When the H_{i} defect in In4Al4SbAs7 in #17 is calculated with r2SCAN+rVV10, against HSE06's band edges, the donor ionization energy ΔE_D from the conduction band edge is 0.65 eV, the acceptor ionization energy is 0.66 eV, the ionization energy of the deepest defect level, measured from the nearer band edge is 0.65 eV and the formation energy of interstitial H⁺ with the Fermi level at the valence band maximum is 1.19 eV.
When P on S's site in Mg5CdS6 in C2/m is calculated with r2SCAN, against HSE06's band edges, the donor ionization energy ΔE_D from the conduction band edge is 2.32 eV, the ionization energy of the deepest defect level, measured from the nearer band edge is 1.02 eV and the dopant acceptor level above the VBM is 1.02 eV.
When interstitial H in TlAt in Fm-3m is calculated with r2SCAN, against HSE06's band edges, the donor ionization energy ΔE_D from the conduction band edge is 1.19 eV, the acceptor ionization energy is 1.02 eV, the ionization energy of the deepest defect level, measured from the nearer band edge is 1.02 eV and the formation energy of interstitial H⁺ with the Fermi level at the valence band maximum is 1.19 eV.
We ran r2SCAN, against HSE06's band edges on interstitial H in GaAlSb2 in Pmm2 and found that its donor ionization energy ΔE_D from the conduction band edge is 0.82 eV, its acceptor ionization energy is 0.40 eV, its ionization energy of the deepest defect level, measured from the nearer band edge is 0.40 eV and its formation energy of interstitial H⁺ with the Fermi level at the valence band maximum is 1.50 eV.
We ran r2SCAN, against HSE06's band edges on interstitial H in LiBeSb in F-43m and found that its donor ionization energy ΔE_D from the conduction band edge is 1.30 eV, its acceptor ionization energy is 0.22 eV, its ionization energy of the deepest defect level, measured from the nearer band edge is 0.22 eV and its formation energy of interstitial H⁺ with the Fermi level at the valence band maximum is 1.92 eV.
When interstitial H in stannite Cu2ZnSiTe4 in I-42m is calculated with r2SCAN, against HSE06's band edges, the donor ionization energy ΔE_D from the conduction band edge is 0.68 eV, the acceptor ionization energy is 0.34 eV, the ionization energy of the deepest defect level, measured from the nearer band edge is 0.34 eV and the formation energy of interstitial H⁺ with the Fermi level at the valence band maximum is 1.45 eV.
We ran r2SCAN, against HSE06's band edges on the H_{i} defect in orthorhombic CaHfO3 in #62 and found that its donor ionization energy ΔE_D from the conduction band edge is 1.87 eV, its acceptor ionization energy is 4.28 eV, its ionization energy of the deepest defect level, measured from the nearer band edge is 1.87 eV and its formation energy of H_i⁺ at the VBM relative to H2 gas is -1.94 eV.
When interstitial K in Lu3Al5O12 in Ia-3d is calculated with r2SCAN, against HSE06's band edges, the donor ionization energy ΔE_D from the conduction band edge is 0.85 eV and the ionization energy of the deepest defect level, measured from the nearer band edge is 0.85 eV.
We ran r2SCAN, against HSE06's band edges on the Ca_{Dy} defect in Pr6Dy9H4O15F11 in #38 (remark: 4f levels left out) and found that its donor ionization energy ΔE_D from the conduction band edge is 1.02 eV, its ionization energy of the deepest defect level, measured from the nearer band edge is 1.02 eV and its acceptor ionization energy is 2.68 eV.
When interstitial H in AgCuZnSiTe4 in I-4 is calculated with r2SCAN, against HSE06's band edges, the donor ionization energy ΔE_D from the conduction band edge is 0.60 eV, the acceptor ionization energy is 0.34 eV, the ionization energy of the deepest defect level, measured from the nearer band edge is 0.34 eV and the formation energy of interstitial H⁺ with the Fermi level at the valence band maximum is 1.40 eV.
When N on O's site in Mg4B6O13 in I-43m is calculated with r2SCAN, against HSE06's band edges, the donor ionization energy ΔE_D from the conduction band edge is 5.73 eV, the acceptor ionization energy is 3.65 eV and the depth of the deepest energy level introduced by nitrogen is 3.09 eV.
We ran r2SCAN+rVV10, against HSE06's band edges on interstitial H in HgBe3Te4 in P-43m and found that its donor ionization energy ΔE_D from the conduction band edge is 1.12 eV, its acceptor ionization energy is 0.60 eV, its ionization energy of the deepest defect level, measured from the nearer band edge is 0.60 eV and its formation energy of interstitial H⁺ with the Fermi level at the valence band maximum is 1.43 eV.
When As on Se's site in Ac3BSe6 in Cmc21 is calculated with r2SCAN, against HSE06's band edges, the donor ionization energy ΔE_D from the conduction band edge is 1.55 eV, the dopant acceptor level above the VBM is 0.94 eV and the ionization energy of the deepest defect level, measured from the nearer band edge is 0.94 eV.
We ran r2SCAN, against HSE06's band edges on the N_{O} defect in HfZrO2S2 in #4 and found that its donor ionization energy ΔE_D from the conduction band edge is 2.70 eV, its acceptor ionization energy is 0.93 eV, its ionization energy of the deepest defect level, measured from the nearer band edge is 0.93 eV, its acceptor-related emission peak energy is 2.26 eV and its classical barrier for nonradiative carrier capture is 2.14 eV.
We ran r2SCAN, against HSE06's band edges on interstitial H in AgHg2BS4 in Pmn21 and found that its donor ionization energy ΔE_D from the conduction band edge is 0.11 eV, its ionization energy of the deepest defect level, measured from the nearer band edge is 0.11 eV, its acceptor ionization energy is 1.53 eV and its formation energy of interstitial H⁺ with the Fermi level at the valence band maximum is -0.04 eV.
We ran r2SCAN, against HSE06's band edges on the H_{i} defect in CuBe2InTe4 in #121 and found that its donor ionization energy ΔE_D from the conduction band edge is 1.02 eV, its acceptor ionization energy is 0.54 eV, its ionization energy of the deepest defect level, measured from the nearer band edge is 0.54 eV and its formation energy of interstitial H⁺ with the Fermi level at the valence band maximum is 1.49 eV.